TiCl4 on AlN(10-10) where each outermost Al holds one OH and each outermost N holds one H, adsorbed without dissociation, 1.08/nm² by HSE06-D3//r2SCAN+rVV10 (remark: not checked against measurements; the surface is metastable, as it has a lower form) => adsorption energy E_ads (negative = exothermic) -1.86 eV
antipolar orthorhombic (Pbca) HfO2 with Sc on 12.5% of the cation sites and Nb on 12.5% of the cation sites, stress-free, one quasi-random Hf24Sc4Nb4O64 cell by PBEsol (remark: not checked against measurements) => E − E_Pca2_1 -14.9 meV per formula unit
CSi (P63mc, #186), Na interstitial at the (4,4) quadruple Shockley stacking fault on the (0001) plane, 4H, Zhdanov sequence towards the Si face, q = +1 by HSE06 on r2SCAN geometries (VASP) (remark: not checked against measurements; uncertain by about 0.01 eV from the potential step across the fault) => energy of segregation from the guest's lower-energy side of the polar fault to its preferred site within or next to the fault (negative when bound) 0.126 eV
amorphous In-Ga-Zn-O (In:Ga:Zn = 2:1:1), In atom (with a share of the trapped electrons; neighbours O at 2.15, 2.20 and 2.36 Å; nearest metal Ga at 2.71 Å; 1.49 Å from the defect) at an O vacancy (charge 0; the missing O was bonded to 1 In and 2 Ga; nearest metals In at 1.5 Å, Ga at 1.7 Å, Ga at 2.8 Å, Zn at 3.2 Å and Zn at 3.3 Å) by r2SCAN (remark: not checked against measurements; a learned potential made the glass; with the core hole its sign may differ) => initial-state indium 1s core-electron binding energy minus its mean value in the film without defects 0.47 eV, initial-state contribution to the In 1s binding energy shift, referenced to the same atom with no defect present 0.18 eV